Computed values

When the (100) surface of Ba2ZnSe3 in Pnma (ending in Ba over Se, half a plane of Ba, Se, Zn and Se) is calculated with r2SCAN+rVV10, the E − E$_{VBM}$ of occupied surface states is 0.34 eV, the empty surface state depth below E$_{C}$ is 0.43 eV and the azimuthally averaged tensile surface stress is -0.1 N/m.

We ran r2SCAN meta-GGA on the (221) surface of SrAlB3O7 in Cmme (ending in half a plane of O over half a plane of O and BO) and found that its E − E$_{VBM}$ of occupied surface states is 1.61 eV, its empty surface state depth below E$_{C}$ is 0.29 eV and its azimuthally averaged tensile surface stress is 0.9 N/m.

When a (110) slab of yttrium dititanate (Y$_{2}$Ti$_{2}$O$_{7}$) in C2/m (O termination above O and Y) is calculated with r2SCAN meta-GGA, the E − E$_{VBM}$ of occupied surface states is 0.32 eV and the azimuthally averaged tensile surface stress is 1.6 N/m.

When a (001) slab of GeIn$_{2}$S$_{4}$ in Pnma (S termination above S) is calculated with r2SCAN meta-GGA, the E − E$_{VBM}$ of occupied surface states is 0.13 eV and the azimuthally averaged tensile surface stress is -0.1 N/m.

We ran r2SCAN meta-GGA on a (10$\bar{1}$) slab of B$_{2}$F$_{10}$HPr in P2$_{1}$/m (F (out of 4 F) termination above F (out of F$_{2}$B), H, FB (out of F$_{2}$B), 3 F (out of 4 F) and FB) (remark: 4f levels left out) and found that its E − E$_{VBM}$ of occupied surface states is 0.91 eV, its empty surface state depth below E$_{C}$ is 0.57 eV and its azimuthally averaged tensile surface stress is 0.5 N/m.

We ran r2SCAN meta-GGA on the (311) surface of Lu2ZnO4 in C2/m (ending in 2 Lu over ZnO4) and found that its E − E$_{VBM}$ of occupied surface states is 0.16 eV and its azimuthally averaged tensile surface stress is 0.6 N/m.

We ran r2SCAN meta-GGA on a (011) slab of lithium hexahydroxostannate (Li$_{2}$Sn(OH)$_{6}$) in P2$_{1}$/c (a half layer of H termination above Li) and found that its E − E$_{VBM}$ of occupied surface states is 0.18 eV and its azimuthally averaged tensile surface stress is 0.1 N/m.

When the (101) surface of Ba2TaO5 in Pnma (ending in 2 O over Ba) is calculated with r2SCAN meta-GGA, the E − E$_{VBM}$ of occupied surface states is 0.45 eV, the empty surface state depth below E$_{C}$ is 0.23 eV and the azimuthally averaged tensile surface stress is 0.1 N/m.

We ran r2SCAN meta-GGA on a (110) slab of BaGaO$_{5}$Sb in C2/c (O termination above Ba) and found that its E − E$_{VBM}$ of occupied surface states is 1.03 eV and its azimuthally averaged tensile surface stress is 0.2 N/m.

We ran r2SCAN+rVV10 on a (40$\bar{1}$) slab of C$_{9}$H$_{6}$CoN$_{6}$O$_{2}$ in C2/m (N (out of C$_{2}$H$_{4}$N) termination above 3 N (out of C$_{2}$N$_{3}$), 2 C (out of C$_{2}$N$_{3}$), H$_{2}$N, N, 2 O, C, C$_{2}$H$_{4}$ (out of C$_{2}$H$_{4}$N) and 2 C) and found that its E − E$_{VBM}$ of occupied surface states is 0.16 eV and its azimuthally averaged tensile surface stress is 0.0 N/m.

When a (001) slab of Cu$_{3}$Er$_{2}$RbS$_{5}$ in Cmcm (a half layer of RbCuS termination above S) is calculated with r2SCAN meta-GGA (remark: 4f levels left out), the E − E$_{VBM}$ of occupied surface states is 0.41 eV and the azimuthally averaged tensile surface stress is 0.2 N/m.

We ran r2SCAN+rVV10 on the (10-11) surface of Rb4CdBr6 in R-3c (ending in half a plane of Cd over Br) and found that its E − E$_{VBM}$ of occupied surface states is 0.99 eV and its azimuthally averaged tensile surface stress is 0.1 N/m.

We ran r2SCAN+rVV10 on a (001) slab of Se$_{4}$Sn$_{5}$ in P2$_{1}$/c (Sn termination above Se) and found that its E − E$_{VBM}$ of occupied surface states is 0.13 eV and its azimuthally averaged tensile surface stress is 0.0 N/m.

We ran r2SCAN meta-GGA on the (100) surface of CsVO2(SeO3) in P21 (ending in Cs over O, O, half a plane of O, V and Se) and found that its E − E$_{VBM}$ of occupied surface states is 0.21 eV and its azimuthally averaged tensile surface stress is 0.0 N/m.

We ran r2SCAN meta-GGA on a (101) slab of Bi$_{2}$O$_{5}$Ti in Pnma (O termination above Ti and 2 O) and found that its E − E$_{VBM}$ of occupied surface states is 0.61 eV and its azimuthally averaged tensile surface stress is 1.8 N/m.

When the (100) surface of SrCu(SeO3)2 in C2/c (ending in O over Se) is calculated with r2SCAN meta-GGA, the E − E$_{VBM}$ of occupied surface states is 0.16 eV and the azimuthally averaged tensile surface stress is 0.5 N/m.